Calculated properties

Mg2Ir2Zn in Immm by DFT (r2SCAN) → plasma frequency 4.56 eV, rms Fermi velocity 5.65 ×10⁵ m/s, resistivity times mean free path 14.9 ×10⁻¹⁶ Ω m², lowest plasma frequency 2.03 eV, highest plasma frequency 5.59 eV, resistivity times mean free path along best axis 10.3 ×10⁻¹⁶ Ω m²
CrNi4 in I4/m by DFT (r2SCAN) → plasma frequency 2.82 eV, rms Fermi velocity 1.55 ×10⁵ m/s, resistivity times mean free path 10.4 ×10⁻¹⁶ Ω m², lowest plasma frequency 2.81 eV, highest plasma frequency 2.84 eV, resistivity times mean free path along best axis 10.1 ×10⁻¹⁶ Ω m²
ScPd2Cu3 in C2/c by DFT (r2SCAN) → plasma frequency 4.10 eV, rms Fermi velocity 4.97 ×10⁵ m/s, resistivity times mean free path 15.3 ×10⁻¹⁶ Ω m², lowest plasma frequency 3.43 eV, highest plasma frequency 4.57 eV, resistivity times mean free path along best axis 13.0 ×10⁻¹⁶ Ω m²
Mn2CoRhAs2 in Pm by DFT (r2SCAN) → plasma frequency 2.08 eV, rms Fermi velocity 2.23 ×10⁵ m/s, resistivity times mean free path 29.8 ×10⁻¹⁶ Ω m², lowest plasma frequency 1.75 eV, highest plasma frequency 2.43 eV, resistivity times mean free path along best axis 20.5 ×10⁻¹⁶ Ω m²
Y3PdIn2Al3 in P-62m by DFT (r2SCAN) → plasma frequency 2.84 eV, rms Fermi velocity 4.90 ×10⁵ m/s, resistivity times mean free path 31.4 ×10⁻¹⁶ Ω m², lowest plasma frequency 2.34 eV, highest plasma frequency 3.06 eV, resistivity times mean free path along best axis 28.5 ×10⁻¹⁶ Ω m²
CeBi2O4Te in P4/mmm by r2SCAN+U → plasma frequency 1.34 eV, rms Fermi velocity 1.78 ×10⁵ m/s, resistivity times mean free path 90.1 ×10⁻¹⁶ Ω m², lowest plasma frequency 0.06 eV, highest plasma frequency 1.64 eV, resistivity times mean free path along best axis 60.3 ×10⁻¹⁶ Ω m²
SrCu2Sb2 in I4/mmm by DFT (r2SCAN) → plasma frequency 3.32 eV, rms Fermi velocity 5.37 ×10⁵ m/s, resistivity times mean free path 26.0 ×10⁻¹⁶ Ω m², lowest plasma frequency 3.11 eV, highest plasma frequency 3.42 eV, resistivity times mean free path along best axis 25.1 ×10⁻¹⁶ Ω m²
Sr3LaMn4O10 in Pm by r2SCAN+U → plasma frequency 2.19 eV, rms Fermi velocity 5.60 ×10⁵ m/s, resistivity times mean free path 60.6 ×10⁻¹⁶ Ω m², lowest plasma frequency 0.09 eV, highest plasma frequency 3.74 eV, resistivity times mean free path along best axis 21.4 ×10⁻¹⁶ Ω m²